zinc blende indium monophosphide (F4̄3m), S substituting for P paired with Sn substituting for In; HSE06; binding energy (positive if they attract) (S_P(+1) + Sn_In(+1) → S_P–Sn_In(+2)): -0.57 eV; binding energy (positive if they attract) (S_P(+1) + Sn_In(+1) + 2 e⁻ → S_P–Sn_In(0)): -0.08 eV
bixbyite diindium trioxide, Zr substituting for In paired with a H interstitial defect; HSE06; binding energy (positive if they attract) (Zr_In(+1) + H_i(+1) → Zr_In–H_i(+2)): -0.32 eV